First-principles data

Calculations on tetragonal HfSiS(001) deposited on cubic silicon(100) with r2SCAN+rVV10 (remark: this method failed a lab check: work of separation) yield a work of separation W_sep of 0.764 J m⁻².

Calculations on Im-3m Li(110) on C2/c Cu6Sn5(001), fit 4 with r2SCAN+rVV10 yield a work of separation W_sep of 1.99 J m⁻², a shortest interfacial contact distance of 2.47 Å and a contact potential difference Φ(Li) − Φ(Cu₆Sn₅) of -1.06 eV.

Calculations on trigonal silicon nitride (101̄0) deposited on cubic silicon(100), fit 2 with r2SCAN+rVV10 yield a work of separation W_sep of 2.05 J m⁻², a shortest interfacial contact distance of 1.78 Å and a dipole potential step across the interface of -1.33 eV.

Calculations on tetragonal AgIn₅Se₈(001) deposited on tetragonal copper zinc germanium selenide (001) with r2SCAN+rVV10 yield a work of separation W_sep of 0.736 J m⁻², a shortest interfacial contact distance of 2.41 Å and a dipole potential step across the interface of -0.364 eV.

With r2SCAN+rVV10, we obtain for Pnma PtSi(101) on Pm-3m LaAlO3(110) (remark: this method failed a lab check: work of separation) a work of separation W_sep of 1.32 J m⁻².

Calculations on R-3c Al2O3(11-23) on Fm-3m NdN(100) with r2SCAN+rVV10 yield a work of separation W_sep of 2.12 J m⁻², a shortest interfacial contact distance of 1.83 Å and a dipole potential step across the interface of 0.670 eV.

Calculations on hexagonal Ti₂InN(0001) deposited on monoclinic lanthanum tantalate (100), fit 3 with r2SCAN+rVV10 (remark: this method failed a lab check: work of separation) yield a work of separation W_sep of 2.14 J m⁻².

Calculations on Pnma PtSi(100) on F-43m BeS(111)A, fit 2 with r2SCAN+rVV10 (remark: this method failed a lab check: work of separation) yield a work of separation W_sep of 1.43 J m⁻².

Calculations on hexagonal niobium diselenide (0001) deposited on rhombohedral gallium oxide (0001) with r2SCAN+rVV10 (remark: this method failed a lab check: work of separation) yield a work of separation W_sep of 0.507 J m⁻².

Calculations on Pm-3m YPd3(111) on P-6m2 WC(11-20) with r2SCAN+rVV10 yield a work of separation W_sep of 4.25 J m⁻², a shortest interfacial contact distance of 2.30 Å and a contact potential difference Φ(YPd₃) − Φ(WC) of -0.668 eV.

With r2SCAN+rVV10, we obtain for hexagonal hafnium(0001) deposited on trigonal dititanium oxide (011̄1) a work of separation W_sep of 3.56 J m⁻², a shortest interfacial contact distance of 2.32 Å and a contact potential difference Φ(Hf) − Φ(Ti₂O) of 0.931 eV.

With r2SCAN+rVV10, we obtain for enargite-type copper selenophosphate (010) deposited on rhombohedral Ca₂PI(0001) a work of separation W_sep of 0.188 J m⁻², a shortest interfacial contact distance of 3.38 Å and a dipole potential step across the interface of 0.289 eV.

Calculations on tetragonal tin(110) deposited on tetragonal ditungsten boride (211) with r2SCAN+rVV10 yield a work of separation W_sep of 2.73 J m⁻², a shortest interfacial contact distance of 2.39 Å and a contact potential difference Φ(Sn) − Φ(W₂B) of -0.314 eV.

With r2SCAN+rVV10, we obtain for Pm-3m VRh3(110) on Fm-3m Au(111) a work of separation W_sep of 3.13 J m⁻², a shortest interfacial contact distance of 2.61 Å and a contact potential difference Φ(VRh₃) − Φ(Au) of -0.870 eV.

With r2SCAN+rVV10, we obtain for tetragonal tin(101) deposited on tetragonal niobium arsenide (101), fit 2 a work of separation W_sep of 1.81 J m⁻², a shortest interfacial contact distance of 2.70 Å and a contact potential difference Φ(Sn) − Φ(NbAs) of -0.326 eV.

With r2SCAN+rVV10, we obtain for rock-salt potassium fluoride (100) deposited on cubic lithium chloride (100) a work of separation W_sep of 0.358 J m⁻², a shortest interfacial contact distance of 2.69 Å and a dipole potential step across the interface of -2.05 eV.

Calculations on bcc lithium(100) deposited on cubic trivanadium silicide (100) with r2SCAN+rVV10 yield a work of separation W_sep of 2.06 J m⁻², a shortest interfacial contact distance of 2.51 Å and a contact potential difference Φ(Li) − Φ(V₃Si) of -1.36 eV.

With r2SCAN+rVV10, we obtain for cubic zirconium nitride (100) deposited on cubic ZrRu(100) a work of separation W_sep of 5.08 J m⁻², a shortest interfacial contact distance of 2.10 Å and a contact potential difference Φ(ZrN) − Φ(ZrRu) of -1.92 eV.

Calculations on tetragonal TiAlN₂(001) [rock salt (100)] deposited on cubic ruthenium monosilicide (100) with r2SCAN+rVV10 (remark: this method failed a lab check: work of separation) yield a work of separation W_sep of 3.11 J m⁻².

Calculations on Fm-3m YSe(100) on P63/mmc Ru(0001) with r2SCAN+rVV10 yield a work of separation W_sep of 2.41 J m⁻², a shortest interfacial contact distance of 2.68 Å and a contact potential difference Φ(YSe) − Φ(Ru) of -2.24 eV.

Calculations on cubic YPt₃(100) deposited on tetragonal Sr₂Nb₅O₉(001) with r2SCAN+rVV10 yield a work of separation W_sep of 2.55 J m⁻², a shortest interfacial contact distance of 2.57 Å and a contact potential difference Φ(YPt₃) − Φ(Sr₂Nb₅O₉) of 1.02 eV.

Calculations on tetragonal InGaSb₂(100) [zincblende (110)] deposited on cubic SiGe(110) with r2SCAN+rVV10 yield a work of separation W_sep of 1.41 J m⁻², a shortest interfacial contact distance of 2.38 Å and a dipole potential step across the interface of -0.541 eV.

With r2SCAN+rVV10, we obtain for trigonal calcium magnesium nitride (0001) deposited on c-BN(110) a work of separation W_sep of 0.843 J m⁻², a shortest interfacial contact distance of 1.45 Å and a dipole potential step across the interface of -1.61 eV.

With r2SCAN+rVV10, we obtain for Cmcm YGe(001) on Cmcm InPO4(011) (remark: this method failed a lab check: work of separation) a work of separation W_sep of 1.79 J m⁻².

With r2SCAN+rVV10, we obtain for fcc rhodium(111) deposited on rutile iridium oxide (101) a work of separation W_sep of 3.11 J m⁻², a shortest interfacial contact distance of 1.98 Å and a contact potential difference Φ(Rh) − Φ(IrO₂) of -0.132 eV.

With r2SCAN+rVV10, we obtain for P-3m1 MgCl2(0001) on F-43m GaAs(110) a work of separation W_sep of 0.155 J m⁻², a shortest interfacial contact distance of 3.49 Å and a dipole potential step across the interface of -0.0523 eV.

Calculations on rhombohedral sodium bismuthate (0001) deposited on rhombohedral alumina(0001) with r2SCAN+rVV10 yield a work of separation W_sep of 1.28 J m⁻², a shortest interfacial contact distance of 1.92 Å and a dipole potential step across the interface of -2.43 eV.

Calculations on Pm-3m HfRu(100) on C2/m NbAs2(20-1) with r2SCAN+rVV10 yield a work of separation W_sep of 3.67 J m⁻², a shortest interfacial contact distance of 2.63 Å and a contact potential difference Φ(HfRu) − Φ(NbAs₂) of -0.701 eV.

Calculations on fcc platinum(110) deposited on orthorhombic dimolybdenum carbide (010), fit 4 with r2SCAN+rVV10 yield a work of separation W_sep of 4.89 J m⁻², a shortest interfacial contact distance of 2.00 Å and a contact potential difference Φ(Pt) − Φ(Mo₂C) of 1.03 eV.

With r2SCAN+rVV10, we obtain for Pm-3m CoAl(110) on P4/nmm SmSF(001) (remark: this method failed a lab check: work of separation) a work of separation W_sep of 1.34 J m⁻².

With r2SCAN+rVV10, we obtain for A15 Nb₃Au(111) deposited on zircon-type terbium vanadate (100) (remark: this method failed a lab check: work of separation) a work of separation W_sep of 2.12 J m⁻².

Calculations on rhombohedral GST124(0001) deposited on rhombohedral aluminum carbide (0001) with r2SCAN+rVV10 yield a work of separation W_sep of 0.372 J m⁻², a shortest interfacial contact distance of 3.14 Å and a dipole potential step across the interface of 0.575 eV.